{"formula": "TaV5C6", "sg": "#12", "case": "neutral C vacancy defect (site 2 of 2), 36-atom cell, chemical potentials of the pure elements", "xc": "PBEsol", "E_form [eV]": -0.31}
{"formula": "Pd3Ni3Ag2Sn4", "sg": "#10", "case": "neutral Pd vacancy defect (11-fold site), 24-atom cell, chemical potentials of the pure elements", "xc": "PBEsol", "E_form [eV]": 0.56}
{"formula": "Ga6Al2N7P", "sg": "#156", "case": "neutral N vacancy defect (site 4 of 7), 48-atom cell, chemical potentials of the pure elements", "xc": "r2SCAN+D3(BJ)", "remark": "doubtful: it includes the strain energy of another functional's geometry", "E_form [eV]": 4.29}
{"formula": "FrBrCl3", "sg": "#1", "case": "neutral Br-on-Cl antisite defect (site 4 of 6), 30-atom cell, chemical potentials of the pure elements", "xc": "HSE06", "remark": "doubtful: it includes the strain energy of another functional's geometry", "E_form [eV]": -0.09}
{"formula": "Zr3AgZn2", "sg": "#123", "case": "neutral Zr vacancy defect (8-fold site), 24-atom cell, chemical potentials of the pure elements", "xc": "HSE06", "remark": "doubtful: it includes the strain energy of another functional's geometry", "E_form [eV]": 1.87}
{"formula": "MgY3Ir2RhZn2", "sg": "#38", "case": "neutral Zn-on-Rh antisite defect, 36-atom cell, chemical potentials of the pure elements", "xc": "PET-MAD-S 1.6 (machine-learned potential)", "E_form [eV]": 1.19}
{"formula": "In3AlAs2Sb2", "sg": "#1", "case": "neutral Al vacancy defect, 32-atom cell, chemical potentials of the pure elements", "xc": "r2SCAN+SOC", "remark": "doubtful: it includes the strain energy of another functional's geometry", "E_form [eV]": 3.28}
{"formula": "Sc3Pd12Sn", "sg": "#123", "case": "neutral Pd vacancy defect (site 2 of 5), 32-atom cell, chemical potentials of the pure elements", "xc": "r2SCAN", "E_form [eV]": 1.11}
{"formula": "Sc2HfRu3", "sg": "#164", "case": "neutral Ru vacancy defect (next to 4 Hf and 4 Sc), 36-atom cell, chemical potentials of the pure elements", "xc": "PET-MAD-S 1.6 (machine-learned potential)", "E_form [eV]": 1.52}
{"formula": "Fe2GaAl", "sg": "Fm-3m", "case": "neutral Al-on-Ga antisite, 32-atom cell, from the pure elements", "xc": "PBEsol", "E_form [eV]": -0.50}
{"formula": "YMn2B2", "sg": "#139", "case": "neutral Mn-on-Y antisite defect, 25-atom cell, chemical potentials of the pure elements", "xc": "MACE-MPA-0 (machine-learned potential)", "E_form [eV]": 2.68}
{"formula": "CaMg2Zn9", "sg": "#12", "case": "neutral Zn vacancy defect (site 2 of 3), 36-atom cell, chemical potentials of the pure elements", "xc": "r2SCAN", "E_form [eV]": 0.53}
{"formula": "La3Sn4Bi", "sg": "I4/mcm", "case": "neutral La vacancy (8-fold site), 32-atom cell, from the pure elements", "xc": "PET-OMat-S (machine-learned potential)", "E_form [eV]": 2.45}
{"formula": "Hf3ZrSb2As2", "sg": "#156", "case": "neutral Sb vacancy defect (next to 6 Hf), 32-atom cell, chemical potentials of the pure elements", "xc": "r2SCAN", "E_form [eV]": 3.87}
{"formula": "Ga4Se3S", "sg": "#12", "case": "neutral Se-on-S antisite defect, 32-atom cell, chemical potentials of the pure elements", "xc": "PET-OMat-S (machine-learned potential)", "remark": "doubtful: it includes the strain energy of another functional's geometry", "E_form [eV]": 0.19}
{"formula": "InGa5P5As", "sg": "Cm", "case": "neutral As interstitial, 36-atom cell, from the pure elements", "xc": "r2SCAN", "E_form [eV]": 3.35}